Simulation summary

compound & case & method & remark & shortest distance from the molecule's Ru to the surface's Co [Å] & shortest distance from the molecule's C to the surface's Co [Å] & elongation of the molecule's most stretched Ru-C bond on adsorption [%] & net Bader charge of the adsorbed molecule [e] \\
\hline
bare Co(0001) & (benzene)(1,3-cyclohexadiene)ruthenium adsorbed, 0.84 nm² cell & r2SCAN+rVV10 & crowded by its periodic images; the adsorbed molecule has a nearly broken bond & 2.33 & 1.98 & 141 & -0.66 \\